Simulation summary

Compound	Space group	System	Theory	Remark	Result
germanium-I	-	Pd_Ge, M_tot = 1 μ_B at q = -1, M_tot = 0 μ_B at q = -2	DD-r2SCAN	the spin is unsure; such values missed their lab check	vertical photoionization energy for electron emission from charge state -2 0.15 eV; vertical PL energy, valence band hole captured by the defect at q = -2 0.56 eV
adsorbed SiI3OH splitting into adsorbed SiI3 and OH on tetragonal MoSi2(110) with Mo/Si termination	-	-	r2SCAN+rVV10//rev-vdW-DF2	the same calculation in rev-vdW-DF2 missed its lab check	energy barrier for the surface reaction from the adsorbed initial state 1.37 eV; transition-state energy referenced to the vapor-phase reactant -1.53 eV
a single Al adatom at a B step (with a triangular microfacet) of Hf(0001)	-	-	transition-state theory on RPBE with PBEsol's prefactor	the same calculation in r2SCAN+rVV10 missed its lab check on barriers	k_edge per path for hopping along the step foot (T = 25 °C) 330000 s⁻¹; k_edge per path for hopping along the step foot (T = 100 °C) 8.6e+06 s⁻¹; k_edge per path for hopping along the step foot (T = 250 °C) 3.5e+08 s⁻¹; k_edge per path for hopping along the step foot (T = 400 °C) 2.8e+09 s⁻¹
zirconium disilicide (ZrSi2)	Cmcm	Ca_Si, lowest-energy inequivalent site, rich limits bounded by the elemental phases or spontaneous vacancy formation, competing compounds not considered	r²SCAN	not checked against measurements	dissolution energy of Ca from bulk Ca (Zr-rich) 1.28 eV; dissolution energy of Ca from bulk Ca (Si-rich) 2.07 eV